Crystal; Symmetry; Case; Theory; Remark; Result
CsCuFe2Cl8; C2/m; -; r²SCAN+U+rVV10 shifted to the HSE06 gap; -; refractive index n (λ = 589 nm) 1.78
MnRu3; P63/mmc; -; r2SCAN; -; "Curie temp. 1250 K; magnetic ordering temperature in the mean-field approximation 1430 K; Curie–Weiss temperature 1430 K; width of the magnon spectrum 310 meV"
Ag2Au4In; I4/mmm; -; r2SCAN; -; "electric field gradient Vzz at Au -10.0 ×10²¹ V/m²; gold electric field gradient (EFG) asymmetry parameter 0.74; Au NQCC (absolute value) 132 MHz; highest Au NQR frequency 72.0 MHz"
LaAu2Sn2; I4/mmm; 197Au Mössbauer spectrum; r2SCAN; -; "quadrupole splitting ΔEQ of Au -1.88 mm/s; electric field gradient Vzz at Au -17.8 ×10²¹ V/m²; gold electric field gradient (EFG) asymmetry parameter 0.00"
Sm3Ru2Ge2; Pbcm; -; r2SCAN; -; E_form -0.72 eV/atom
Fe4Rh2GaSi; P-4m2; -; r2SCAN; -; universal anisotropy index (5G_V/GR + KV/KR − 6) 7.4
Ba3Au2Zn2; Immm; -; r2SCAN; -; "electric field gradient Vzz at Au 22.4 ×10²¹ V/m²; gold electric field gradient (EFG) asymmetry parameter 0.22; Au NQCC (absolute value) 297 MHz; highest Au NQR frequency 150 MHz"
layered hexagonal MgMoN2; -; -; HSE06 + spin-orbit coupling; -; undoped conductivity σ divided by scattering time τ at 600 K 5.9e-05 ×10¹⁸ per Ω m s
La2Pt3AuSb4; P-4m2; -; r2SCAN; -; "electric field gradient Vzz at Au -12.6 ×10²¹ V/m²; gold electric field gradient (EFG) asymmetry parameter 0.00"
MnNiPdPt; Pmmm; -; r²SCAN + spin-orbit coupling; -; "Mn orbital magnetic moment (spin quantization axis along b) 0.011 μB; Ni orbital magnetic moment (spin quantization axis along b) 0.016 μB; Pd orbital magnetic moment (spin quantization axis along b) 0.017 μB; Pt orbital magnetic moment (spin quantization axis along b) 0.075 μB; m_orb(Mn) for M ∥ a 0.016 μB"
SrIrGe2Si; I4mm; -; r2SCAN; -; "electric field gradient Vzz at Ir -3.42 ×10²¹ V/m²; iridium electric field gradient (EFG) asymmetry parameter 0.00"
Bi2Ge2S5; P-3m1; -; r²SCAN + spin-orbit coupling; The undoped crystal's own electrons and holes change the coefficient by 10 μV/K or more up to 10¹⁹ per cm³ at 600 K and up to 10²⁰ at 900 K, and the second set's often at heavier doping and lower temperature too. Those values hang on the gap, and on giving electrons and holes the same relaxation time. r2SCAN usually makes a gap too narrow. HSE06 gives these bands a gap of 0.62 eV; "intrinsic a-axis thermopower at room temperature -138 μV K⁻¹; intrinsic a-axis thermopower at 600 K -26 μV K⁻¹; intrinsic a-axis thermopower at 900 K -16 μV K⁻¹"
AgTa2Se2S4; C2/m; -; r²SCAN+rVV10; -; selenium electric field gradient (EFG) asymmetry parameter 0.85
Sc2MnIr3Si4; P-4m2; -; r²SCAN + spin-orbit coupling; -; "MAE/V 0.88 MJ/m³; magneto-crystalline anisotropy energy E_MCA 0.86 meV per magnetic atom"
ZrPtAl5; P4/mmm; -; r2SCAN; -; "electric field gradient Vzz at Pt 11.0 ×10²¹ V/m²; platinum electric field gradient (EFG) asymmetry parameter 0.00"
Nb4AuSnC2; P-6m2; -; r2SCAN; -; electric field gradient Vzz at C -0.01 ×10²¹ V/m²
AsN2H6; P-1; -; r²SCAN+rVV10 shifted to the HSE06 gap; -; long-wavelength index of refraction 3.09
Bi3IrO7; P-1; neutral vacancy on the iridium sublattice, Wyckoff position 1b (0, 0, 0.5), in the Ir-rich limit; r2SCAN; -; unrelaxed E_form 9.44 eV
CuInS2 (110) [I-42d] grown on SiGe (110) [F-43m]; -; -; r²SCAN+rVV10; not checked against measurements; VBO (CuInS2 − SiGe) -0.47 eV
8H-zinc sulfide; -; -; r2SCAN; -; "Fröhlich electron-phonon coupling parameter for holes 1.13; stabilisation energy of the hole polaron 49 meV; polaronic hole mass 1.4 m₀"
CuAl3As2Se2; P-4m2; -; HSE06 + spin-orbit coupling; -; "intrinsic σ/τ along the a axis at 900 K 5.6e-05 ×10¹⁸ per Ω m s; undoped conductivity σ along lattice vector c divided by scattering time τ at 900 K 2e-05 ×10¹⁸ per Ω m s"
TaV2Au2; I4/mmm; -; r²SCAN + spin-orbit coupling; -; "V orbital moment for magnetization along [1 −1 0] -0.067 μB; Au orbital moment for magnetization along [1 −1 0] 0.007 μB"
Fe2Ni5; C2/c; -; r²SCAN + spin-orbit coupling; -; "orbital magnetic moment of iron with spins along [0.02 0 1] 0.054 μB; Fe orbital magnetic moment (spin quantization axis along b) 0.057 μB"
FeTi4S8; C2/m; -; r²SCAN + spin-orbit coupling; -; "MAE/V 0.18 MJ/m³; magneto-crystalline anisotropy energy E_MCA 0.26 meV per magnetic atom"
VCuSn4; P4/mcc; -; r²SCAN + spin-orbit coupling; -; "MAE/V -0.11 MJ/m³; magneto-crystalline anisotropy energy E_MCA -0.087 meV per magnetic atom"
Mn6AlGe; Pm-3; -; r²SCAN + spin-orbit coupling; -; "MAE/V -1.19 MJ/m³; magneto-crystalline anisotropy energy E_MCA -0.14 meV per magnetic atom"
MnSbO2At; P21/m; -; r2SCAN; -; Curie–Weiss temperature -182 K
Sc2Mn3Rh; P63/mmc; -; r²SCAN + spin-orbit coupling; -; "Mn orbital magnetic moment (spin quantization axis along b) 0.010 μB; Rh orbital magnetic moment (spin quantization axis along b) 0.008 μB; Mn orbital moment for magnetization along [210] 0.013 μB; Rh orbital moment for magnetization along [210] 0.006 μB"
Cu2In2O5; Pna21; neutral In vacancy, site 4a at 0.21 0.29 0.39, In-rich; r2SCAN; ends as Cu on In's site, 4.7 Å from a vacancy of Cu; defect formation energy 5.96 eV
NiPd3Pt4; C2/m; -; r2SCAN; -; "electric field gradient Vzz at Ni 3.60 ×10²¹ V/m²; nickel electric field gradient (EFG) asymmetry parameter 0.26; Ni NQCC (absolute value) 14.1 MHz; highest Ni NQR frequency 7.13 MHz"
NiAu2InO6; C2/c; 197Au Mössbauer spectrum; r2SCAN; -; "quadrupole splitting ΔEQ of Au 1.08 mm/s; electric field gradient Vzz at Au 8.85 ×10²¹ V/m²; gold electric field gradient (EFG) asymmetry parameter 1"
PbSe (110) [Fm-3m] grown on ZrSiO4 (100) [I41/amd]; -; -; r²SCAN+rVV10 with HSE06 band edges; this method missed its lab check; CBO (PbSe − ZrSiO4) -2.51 eV